First-principles data

| crystal | space group | case | functional | remark | result |
|---|---|---|---|---|---|
| Zr2SnSe6 | P-3m1 | - | r2SCAN+D3(BJ) | - | crystal density 5.547 g cm⁻³; mean nearest-neighbor separation 2.696 Å; unit-cell parameter a 3.798 Å; lattice parameter c 18.57 Å; mean Zr-site bond distance (CN = 6) 2.692 Å |
| YCoAl5 | P4/mmm | at the lattice parameters of ScCoAl5 | r2SCAN meta-GGA | - | mean nearest-neighbor separation 2.547 Å; mean Y-site bond distance (CN = 12) 2.905 Å |
| BaSrAg2Sb2 | P-3m1 | - | r2SCAN meta-GGA | doubtful: the gap is so narrow that the bands may be inverted | electron effective mass 0.29 m_e |
| NbSn2PtS8 | P2/m | - | r2SCAN meta-GGA | doubtful: it includes the strain energy of another functional's geometry | E_f -0.59 eV/atom |